DFT results

| formula | system | functional | remark | E_el(S = 0) − E_el(S = 1) [eV] |
|---|---|---|---|---|
| gaseous Mo(NtBu)Cl⁺ | triplet, cation of: (tert-butylimido)chloromolybdenum | B2GP-PLYP-D3(BJ)//ωB97X-D3(BJ) | the singlet is spin-contaminated, so the true gap is probably about twice this; spin-contaminated | 0.05 |
| gaseous MoSCl3⁻ | triplet, anion of: trichlorosulfidomolybdenum | r2SCAN-D4//ωB97X-D3(BJ) | the singlet is spin-contaminated, so the true gap is probably about twice this | 0.33 |
| gaseous ZrCl(OMe) | name: chloro(methoxo)zirconium | PBE0-D3(BJ)//ωB97X-D3(BJ) | the singlet is spin-contaminated, so the true gap may differ much; a ground state's spin is unsure | 0.13 |
| gaseous HfEt⁻ | triplet, anion of: ethylhafnium | ωB97M-V//ωB97X-D3(BJ) | the singlet is spin-contaminated, so the true gap is probably about twice this; more diffuse functions might bind the anion more; the ion is at best metastable | 0.15 |
| gaseous NbBr2⁺ | triplet, cation of: niobium dibromide | ωB97M-V//ωB97X-D3(BJ) | the singlet is spin-contaminated, so the true gap is probably about twice this | 0.33 |
| gaseous WCl4 | name: tungsten tetrachloride | r2SCAN-D4//ωB97X-D3(BJ) | the singlet is spin-contaminated, so the true gap is probably about twice this | 0.37 |
| gaseous RuCl2(OH)⁺ | triplet, cation of: dichloro(hydroxo)ruthenium | PBE0-D3(BJ)//ωB97X-D3(BJ) | the singlet is spin-contaminated, so the true gap is probably about twice this | 0.30 |
| gaseous Co(acac)2⁻ | triplet, anion of: bis(acetylacetonato)cobalt | B2GP-PLYP-D3(BJ)//ωB97X-D3(BJ) | the singlet is spin-contaminated, so the true gap may differ much; a ground state's spin is unsure; spin-contaminated; an electronic state is unsure | -1.13 |
| gaseous TaO⁺ | triplet, cation of: tantalum monoxide | r2SCAN-D4//ωB97X-D3(BJ) | the singlet is spin-contaminated, so the true gap is probably about twice this | 0.17 |
| gaseous Sb(NH2) | name: amidoantimony | B2GP-PLYP-D3(BJ)//ωB97X-D3(BJ) | the singlet is spin-contaminated, so the true gap may differ much; a ground state's spin is unsure | 0.19 |
| gaseous PdOCl⁻ | triplet, anion of: chlorooxopalladium | PBE0-D3(BJ)//ωB97X-D3(BJ) | the singlet is spin-contaminated, so the true gap is probably about twice this | 0.44 |
| gaseous IrH2Cl2⁺ | triplet, cation of: dichlorodihydridoiridium | B2GP-PLYP-D3(BJ)//ωB97X-D3(BJ) | the singlet is spin-contaminated, so the true gap is probably about twice this | 0.96 |
| gaseous PdCp(OH) | name: (cyclopentadienyl)(hydroxo)palladium | ωB97M-V//ωB97X-D3(BJ) | a ground state's spin is unsure | 0.09 |
| gaseous TiCl2(OH)⁻ | triplet, anion of: dichloro(hydroxo)titanium | r2SCAN-D4//ωB97X-D3(BJ) | the singlet is spin-contaminated, so the true gap may differ much; a structure keeps a stray imaginary mode | 0.18 |
| gaseous RuEt⁺ | triplet, rearranged, cation of: ethylruthenium | r2SCAN-D4//ωB97X-D3(BJ) | the singlet is spin-contaminated, so the true gap is probably about twice this | 0.41 |
| gaseous RhCp | name: (cyclopentadienyl)rhodium | ωB97M-V//ωB97X-D3(BJ) | the singlet is spin-contaminated, so the true gap is probably about twice this | 0.26 |
| gaseous WF2Cl2 | name: dichlorodifluorotungsten | ωB97M-V//ωB97X-D3(BJ) | - | 0.15 |
| gaseous WH2Cl⁺ | triplet, cation of: chlorodihydridotungsten | ωB97M-V//ωB97X-D3(BJ) | the singlet is spin-contaminated, so the true gap is probably about twice this | 0.32 |
| gaseous Mo(iPrCp)H | name: hydrido(isopropylcyclopentadienyl)molybdenum | ωB97M-V//ωB97X-D3(BJ) | the singlet is spin-contaminated, so the true gap is probably about twice this; a ground state's spin is unsure | 0.21 |
| gaseous Mo(iPrCp)⁺ | triplet, rearranged, cation of: (isopropylcyclopentadienyl)molybdenum | ωB97M-V//ωB97X-D3(BJ) | the singlet is spin-contaminated, so the true gap is probably about twice this | 0.29 |
| gaseous IrF2Cl | name: chlorodifluoroiridium | r2SCAN-D4//ωB97X-D3(BJ) | the singlet is spin-contaminated, so the true gap is probably about twice this | 0.32 |
| gaseous RuH2F2 | name: difluorodihydridoruthenium | PBE0-D3(BJ)//ωB97X-D3(BJ) | the singlet is spin-contaminated, so the true gap is probably about twice this | 0.39 |
| gaseous Ga(NH3)⁻ | triplet, in loosely held pieces, anion of: amminegallium | B2GP-PLYP-D3(BJ)//ωB97X-D3(BJ) | the singlet is spin-contaminated, so the true gap is probably about twice this | 0.15 |
| gaseous Ru(CO)(PH3) | name: carbonyl(phosphine)ruthenium | B2GP-PLYP-D3(BJ)//ωB97X-D3(BJ) | a ground state's spin is unsure | -0.29 |